Simulation summary

crystal, space group, system, method, remark, result
Zr3Pt5, #123, "substitutional Na impurity at the Zr site (14-fold site), 1 out of 12", optPBE-vdW, -, N(E) within ~0.4 eV of E_F 0.509 states/eV per atom
Hf2NbSe3Te3, #1, -, DFT (r2SCAN), -, N(E) within ~0.4 eV of E_F 0.415 states/eV per atom
Ru2NiCuAl4, #8, "substitutional Pt impurity at the Ni site, 1 out of 4", DFT (r2SCAN), -, N(E) within ~0.4 eV of E_F 0.327 states/eV per atom
A15 Nb3Al, Pm-3n, "Pt substituting for Al, 25% Pt", WC, -, N(E) within ~0.4 eV of E_F 1.054 states/eV per atom
CaAl4, #69, -, DFT (LDA), -, N(E) within ~0.4 eV of E_F 0.362 states/eV per atom
MnNi5Sb, #123, "substitutional Re impurity at the Mn site, 1 out of 4", BEEF-vdW, -, N(E) within ~0.4 eV of E_F 0.780 states/eV per atom; electron spin polarization in an energy window around E_F 8.95 %; total magnetization of the cell 14.8 μB; largest on-site spin moment 3.400 μB
LaZrNi4Ga2, #187, "substitutional Fe impurity at the Ni site (10-fold site), dopant: Fe, 6.25%", HSEsol, -, N(E) within ~0.4 eV of E_F 0.471 states/eV per atom
As8Se3, #166, -, DFT (LDA), -, N(E) within ~0.4 eV of E_F 0.120 states/eV per atom
Cu3AsSe4, I-42m, -, DFT (r2SCAN), "doubtful: the average over energy may be far from the value at the Fermi level itself, and can even change the other way", N(E) within ~0.4 eV of E_F 0.339 states/eV per atom
MgLa4Zn, P4/mmm, "neutral Mg-on-Zn antisite, 24-atom cell", DFT (r2SCAN), -, N(E) within ~0.4 eV of E_F 1.145 states/eV per atom
ordered NbW0.5Mo1.5, #65, -, HISS, -, N(E) within ~0.4 eV of E_F 0.434 states/eV per atom
MoAlB4, #71, -, r²SCAN+SOC, -, N(E) within ~0.4 eV of E_F 0.263 states/eV per atom
ZrFe4Al8, #12, "neutral vacancy on the Al sublattice (12-fold site), 26-atom supercell", DFT (r2SCAN), -, N(E) within ~0.4 eV of E_F 0.514 states/eV per atom; electron spin polarization in an energy window around E_F -32.90 %; total magnetization of the cell 13.57 μB; largest on-site spin moment 2.069 μB
ZrTi4VN6, #1, "neutral vacancy on the N sublattice (next to 3 Ti, 2 V and 1 Zr), 36-atom supercell", r²SCAN+D3(BJ)-ATM, -, N(E) within ~0.4 eV of E_F 0.438 states/eV per atom
La2Ni3MnGe4, #115, "substitutional In impurity at the Ge site (site 1 of 3), 1 out of 16", r²SCAN+rVV10, -, N(E) within ~0.4 eV of E_F 0.534 states/eV per atom; electron spin polarization in an energy window around E_F 1.75 %; total magnetization of the cell 14.89 μB; largest on-site spin moment 3.798 μB
CaV3Sb4, #69, "substitutional Sn impurity at the Sb site (6-fold site), 1 out of 16", r²SCAN+SOC, -, N(E) within ~0.4 eV of E_F 0.715 states/eV per atom